First-principles data

formula & symmetry & system & theory & remark & result \\
\hline
Zr4Ga2BC & P2/m & - & HSE & - & density of states within about 0.4 eV of the Fermi level 0.392 states/eV per atom \\
Ir$_{3}$Ru & C2/m & neutral Ru-on-Ir antisite defect (site 3 of 3), supercell of 32 atoms & r2SCAN-L & - & density of states within about 0.4 eV of the Fermi level 0.941 states/eV per atom \\
PdPtCa$_{2}$ & Fm$\bar{3}$m & Ni substitutional on Pd, 1 out of 8 & vdW-DF3-opt2 & - & density of states within about 0.4 eV of the Fermi level 0.313 states/eV per atom \\
Pt5PbSi & P4/mmm & Bi substituting for Si, 1 in 4 & HSE & - & density of states within about 0.4 eV of the Fermi level 0.170 states/eV per atom \\
In$_{4}$Pd$_{2}$Sc$_{3}$ & P$\bar{6}$ & neutral Sc-on-Pd antisite defect (next to 3 In and 6 Sc), supercell of 27 atoms & HSEsol & - & density of states within about 0.4 eV of the Fermi level 0.373 states/eV per atom \\
Nb$_{2}$TaGe$_{6}$ & C222 & - & optPBE-vdW & - & density of states within about 0.4 eV of the Fermi level 0.348 states/eV per atom \\
GaInCo$_{4}$Fe$_{2}$ & P4/mmm & - & OFR2 & - & density of states within about 0.4 eV of the Fermi level 0.477 states/eV per atom; spin polarisation near the Fermi level -5.25 %; largest spin moment on one atom 2.872 μB \\
Ti5RhPd4 & P4/mmm & - & r2SCAN-L & - & density of states within about 0.4 eV of the Fermi level 1.212 states/eV per atom \\
ZrSc$_{3}$Ge$_{2}$C$_{2}$ & P3m1 & Hf substitutional on Zr, 1 out of 4 & r2SCAN+SOC & - & density of states within about 0.4 eV of the Fermi level 0.263 states/eV per atom \\
AgPdSc & Cmcm & neutral Ag-on-Pd antisite defect, supercell of 36 atoms & r²SCAN & - & density of states within about 0.4 eV of the Fermi level 0.463 states/eV per atom \\
InNiLa & P31m & Co substitutional on Ni (6-fold site), 1 out of 9 & GGA-PBEsol & - & density of states within about 0.4 eV of the Fermi level 0.770 states/eV per atom \\
Mn5Si3-type Zr$_{5}$Si$_{3}$ & P6$_{3}$/mcm & As substitutional on Si, 1 out of 12 & HSE & - & density of states within about 0.4 eV of the Fermi level 0.388 states/eV per atom \\
NbTa$_{11}$ & Cmmm & - & rev-vdW-DF2 & - & density of states within about 0.4 eV of the Fermi level 1.342 states/eV per atom \\
Al$_{2}$ZnHf & P4/mmm & Cu substitutional on Zn, 1 out of 8 & WC & - & density of states within about 0.4 eV of the Fermi level 0.266 states/eV per atom \\
InAlB$_{4}$N$_{2}$Sb$_{4}$ & Cm & - & LDA & doubtful: the average over energy may be far from the value at the Fermi level itself, and can even change the other way & density of states within about 0.4 eV of the Fermi level 0.116 states/eV per atom \\
AlB2-type TiB2 & P6/mmm & Ru substituting for Ti, 1 in 8 & HSE & - & density of states within about 0.4 eV of the Fermi level 0.202 states/eV per atom \\
MoW$_{4}$NbC$_{6}$ & P$\bar{6}$m2 & neutral Mo-on-W antisite defect (site 1 of 2), supercell of 48 atoms & HSE & - & density of states within about 0.4 eV of the Fermi level 0.214 states/eV per atom \\
Nb3Au & Pm-3n & V substituting for Nb, 16.7% V & r²SCAN & - & density of states within about 0.4 eV of the Fermi level 0.981 states/eV per atom; spin polarisation near the Fermi level 15.12 %; net spin moment of the cell 2.203 μB; largest spin moment on one atom 1.571 μB \\
bcc molybdenum & - & substitutional Ag atom, 1 out of 32 & HISS & - & density of states within about 0.4 eV of the Fermi level 0.405 states/eV per atom \\
Sc$_{8}$Se$_{7}$N & Fmmm & near configuration & GGA-PBEsol & - & density of states within about 0.4 eV of the Fermi level 0.561 states/eV per atom \\
Y7Rh3 & P63mc & Zr substituting for Y (site 1 of 3), 1 in 28 & HISS & - & density of states within about 0.4 eV of the Fermi level 0.872 states/eV per atom \\
TiMoMn4 & F-43m & Nb substituting for Ti, 1 in 4 & HSE & - & density of states within about 0.4 eV of the Fermi level 0.774 states/eV per atom \\
NbZr$_{2}$Si$_{2}$ & P4/mbm & - & r²SCAN & - & density of states within about 0.4 eV of the Fermi level 0.454 states/eV per atom; shear modulus (Hill average) 111.2 GPa; Young's modulus (Hill average) 270.5 GPa; elastic constant C11 319.3 GPa; elastic constant C12 85.76 GPa; elastic constant C13 96.91 GPa \\
Li & Im-3m & - & HSE & - & density of states within about 0.4 eV of the Fermi level 0.393 states/eV per atom \\